Computed values

With r2SCAN, we obtain for AgAu8Zn6 (R-3) an ε″ (interband, 0.5 eV) of 117, an ε″ (interband, 0.75 eV) of 78, an ε″ (interband, 1 eV) of 56, an ε″ (interband, 1.25 eV) of 43, an ε″ (interband, 1.5 eV) of 29 and an ε″ (interband, 2 eV) of 13.
Calculations on Ag2AuLa8 (C2/m) with r2SCAN yield a formation energy from the elements of -0.3 eV atom⁻¹.
Calculations on TiNbMo (I4mm) with r2SCAN yield a formation energy from the elements of -0.1 eV atom⁻¹.
Calculations on alpha-CsPbI3 (Pm-3m) with r2SCAN shifted to the HSE06 gap + SOC yield a direct contribution to the absorption coefficient at 589 nm of 15 per μm and a theoretical maximum power conversion efficiency of a 0.5 μm thick solar cell from direct absorption of 10.8 %.
Calculations on HgO2 (C2/m) with r2SCAN+rVV10 yield an electron mass in a direction 14° away from the perpendicular to the b–c plane of 0.37 m_0, an electron effective mass in a direction tilted 14 degrees from the c axis of 0.75 m_0 and a m_e*[010] of 1.0 m_0.
Calculations on AsI6MgTl (P312) with r2SCAN+rVV10 yield a V_zz at the Tl nucleus of -3.02 ×10²¹ V/m², a (V_xx − V_yy)/V_zz at the Tl site of 0.00, a V_zz at the Mg nucleus of 0.016 ×10²¹ V/m², a (V_xx − V_yy)/V_zz at the Mg site of 0.00, a magnitude of e²qQ/h at the Mg site of 0.079 MHz and a max. NQR freq. (Mg) of 0.024 MHz.
Calculations on calcite-type BFeO3 with r2SCAN+U yield a V_zz at the Fe nucleus of -2.12 ×10²¹ V/m², a (V_xx − V_yy)/V_zz at the Fe site of 0.00, a V_zz at the B nucleus of 2.79 ×10²¹ V/m², a (V_xx − V_yy)/V_zz at the B site of 0.00, a magnitude of e²qQ/h at the B site of 2.74 MHz and a max. NQR freq. (B) of 1.37 MHz.
With r2SCAN, we obtain for In2Sr3Zn9 (Immm) a formation energy from the elements of -0.2 eV atom⁻¹.
With r2SCAN+rVV10, we obtain for YPSe2S2 (P-1) a K/G of 1.90, a compressional wave velocity of 3.25 km/s, a transverse sound velocity of 1.80 km/s, a Debye-averaged speed of sound of 2.01 km/s, a θ_Debye of 205 K and a minimum phonon thermal conductivity of 0.45 W m-1 K-1.
With r2SCAN, we obtain for WCrMnAl (F-43m) a spontaneous magnetization of 0.45 T and a spin polarization at the Fermi level of -98 %.
With r2SCAN shifted to the HSE06 gap, we obtain for O3SbSc (R3m) a long-wavelength refractive index of 2.07, an ε_∞ of 4.29, a real refractive index (589 nm) of 2.13, a zero-frequency electronic birefringence Δn(0) of 0.086, a birefringence value (Δn) at λ = 589 nm of 0.103 and a ν_d of 26.
Calculations on Ag5InSr (I-4m2) with r2SCAN yield an ε″ (interband, 0.5 eV) of 123, an ε″ (interband, 0.75 eV) of 57, an ε″ (interband, 1 eV) of 35, an ε″ (interband, 1.25 eV) of 38, an ε″ (interband, 1.5 eV) of 23 and an ε″ (interband, 2 eV) of 8.3.
With r2SCAN, we obtain for Al3FeTi2 (P63/mmc) a DOS(E_F) of 0.70 per eV per atom.
Calculations on URuH6 (R-3m) with r2SCAN yield an on-site magnetic moment m_U of 1.81 μB and an on-site magnetic moment m_Ru of -0.06 μB.
With r2SCAN, we obtain for ZnAl7 (Fm-3m) a L* value of 95, an a* value of -1, a b* value of -1 and a C* of 2.
With r2SCAN, we obtain for Ca2GaGe4Ir3 (P-4m2) an Ir 5d electron count per atom (filled states) of 8.2, a centroid of the occupied Ir 5d PDOS (E_F = 0) of -2.93 eV, a Ga 4s electron count per atom (filled states) of 1.1, a centroid of the occupied Ga 4s PDOS (E_F = 0) of -7.42 eV, a Ga 4p electron count per atom (filled states) of 2.3 and a centroid of the occupied Ga 4p PDOS (E_F = 0) of -4.59 eV.
Calculations on RbLaTeBr2 (Cmcm) with r2SCAN+rVV10 yield a shortest La–Br distance of 2.91 Å, a shortest La–Te distance of 3.24 Å and a shortest Rb–Br distance of 3.40 Å.
With r2SCAN, we obtain for Ni4Ga3Si (R3) an ε′(633 nm) of 4.0 and an ε″(633 nm) of 27.
Calculations on Au2Ba3 (P-3m1) with r2SCAN yield a free-carrier plasma energy without interband screening of 3.25 eV, a minimum unscreened plasma energy over polarizations of 3.16 eV, a lowest-energy plasmon of 8.75 eV, a −Re(ε)/Im(ε) at a wavelength of 633 nm of 0.89, an α_s (opaque sample) of 44 % and a VLT (10 nm film) of 59 %.
With r2SCAN+rVV10, we obtain for In2P2Sr (P21/m) a hole mass 8° off [10−1] of 0.41 m_0, a hole mass 23° off [101] of 1.0 m_0 and a hole eff. mass (b direction) of 1.1 m_0.
With r2SCAN, we obtain for Sr2Pt4Sn3Bi (P-4m2) a spectral width of the hyperbolic regime of 0.00 eV and a mean imaginary part of the interband dielectric function from 800 to 2500 nm of 38.
Calculations on CeF6KRb (P-31c) with HSE06 yield a calculated energy gap of 5.6 eV.
With r2SCAN, we obtain for Al2Se6Zn3 (R3) an energy spacing of the two uppermost valence bands of 0.06 eV.
Calculations on AlCa5Zn4 (P4/mmm) with r2SCAN yield a spectral width of the hyperbolic regime of 0.00 eV and a mean imaginary part of the interband dielectric function from 800 to 2500 nm of 12.
Calculations on Ir2Mg2Zn3 (C2/m) with r2SCAN yield a V_zz at the Mg nucleus of -1.98 ×10²¹ V/m², a (V_xx − V_yy)/V_zz at the Mg site of 0.73, a magnitude of e²qQ/h at the Mg site of 9.51 MHz and a max. NQR freq. (Mg) of 2.63 MHz.
Calculations on Au2Cu4La3 (C2/m) with r2SCAN yield a plasma frequency of 4.68 eV, a root-mean-square Fermi velocity of 5.57 ×10⁵ m/s, a product of resistivity and mean free path of 13.1 ×10⁻¹⁶ Ω m², a minimum plasma frequency of 3.83 eV, a maximum Drude plasma frequency of 5.11 eV and a best-axis ρλ of 11.1 ×10⁻¹⁶ Ω m².
Calculations on C14H8CuN4S2 (C2/c) with r2SCAN+rVV10 yield a V_zz at the Cu nucleus of -10.9 ×10²¹ V/m², a (V_xx − V_yy)/V_zz at the Cu site of 0.04, a magnitude of e²qQ/h at the Cu site of 57.9 MHz, a max. NQR freq. (Cu) of 29.0 MHz, a V_zz at the S nucleus of 20.7 ×10²¹ V/m² and a (V_xx − V_yy)/V_zz at the S site of 0.04.
With r2SCAN, we obtain for Ni5Sc6 (Immm) (remark: metallic, and in good metals electrons carry most of the heat) a K/G of 2.47, a compressional wave velocity of 5.48 km/s, a transverse sound velocity of 2.81 km/s, a Debye-averaged speed of sound of 3.15 km/s, a θ_Debye of 366 K and a minimum phonon thermal conductivity of 0.94 W m-1 K-1.
With r2SCAN, we obtain for Tb5Tl3 (I4/mcm) a maximum ρλ over the transport axes of 69.3 ×10⁻¹⁶ Ω m² and a charge-current spin polarization P_j of 8 %.
Calculations on C4H4ClNOS (P21/c) with r2SCAN yield an electronic band gap at the r2SCAN level without SOC of 3.36 eV.
With r2SCAN, we obtain for Ag6Ca12Mg (Im-3) a V_zz at the Ca nucleus of 1.16 ×10²¹ V/m², a (V_xx − V_yy)/V_zz at the Ca site of 0.45, a magnitude of e²qQ/h at the Ca site of 1.14 MHz, a max. NQR freq. (Ca) of 0.240 MHz, a V_zz at the Mg nucleus of 0.00 ×10²¹ V/m² and a V_zz at the Ag nucleus of 7.25 ×10²¹ V/m².
With r2SCAN, we obtain for Cs2O12SnW3 (C2) an energy above the convex hull of 0.0 meV atom⁻¹, a cohesive energy per atom of 5.80 eV atom⁻¹, a ρ_calc of 6.64 g/cm^3 and a ΔH_f (incl. SOC) of -2.313 eV atom⁻¹.